Task: estimate the r2SCAN+rVV10 with HSE06 band edges result for orthorhombic SrCaSi(001)/monoclinic arsenic telluride (100).
Answer: VBO (SrCaSi − As2Te3) 0.247 eV and CBO (SrCaSi − As2Te3) 0.423 eV

Q: What does DFT-r2SCAN give for the Ca6N3ClF2(01-13) surface [P-3m1]?
A: The surface formation energy is 0.74 J m⁻².

Task: estimate the r2SCAN+rVV10 result for a film of antiperovskite Ti3InN(100) on orthorhombic SrNbO3(010).
Answer: work per unit area to separate the interface into two free surfaces 4.12 J m⁻², shortest nearest-neighbor distance across the interface 1.99 Å and junction contact potential 1.65 eV

Task: estimate the r2SCAN+rVV10 result for a film of hexagonal dihafnium sulfide (10-10) on rhombohedral KHoS2(0001).
Answer: shortest nearest-neighbor distance across the interface 3.17 Å and dipole potential step across the interface 2.09 eV

Task: estimate the r2SCAN+rVV10 with HSE06 band edges result for cubic zinc selenide (110)/orthorhombic Sr3GeO(100).
Answer: VBO (ZnSe − Sr3GeO) -1.91 eV and CBO (ZnSe − Sr3GeO) -0.226 eV

Task: estimate the r2SCAN+rVV10 with HSE06 band edges result for the 2D heterostructure cadmium bromide/zirconium trisulfide (remark: this method failed a lab check: barrier for holes).
Answer: VBO (ZrS3 − CdBr2) 1.29 eV

Q: What does r2SCAN+rVV10 give for a film of rock-salt thorium monoselenide (100) on cubic cadmium sulfide (100) (remark: this method failed a lab check: work of separation)?
A: The work per unit area to separate the interface into two free surfaces is 1.21 J m⁻².

Task: estimate the DFT-r2SCAN result for Zr3TiN [C2/m] (remark: the magnetic order is undecided).
Answer: largest local moment 0.26 μB, saturation magnetic polarisation J_s 0.00 T, magnitude of the spin polarization at the Fermi level 0.00 % and energy gain of the FM state over the most stable alternative spin configuration -1 meV per magnetic atom